Calculated properties

[ωB97M-V/SMD//B3LYP-D4 with no outer waters] [OsO4(OH)2]²⁻ dianion in the aqueous phase, distorted octahedral, singlet: intrinsic atomic orbital (IAO) charge of the Os atom = 2.33 e, IAO atomic charge averaged over the oxo O atoms = -0.75 e, average intrinsic atomic orbital (IAO) charge per OH ligand = -0.67 e, intrinsic atomic orbital (IAO) charge of the most positive hydrogen = 0.360 e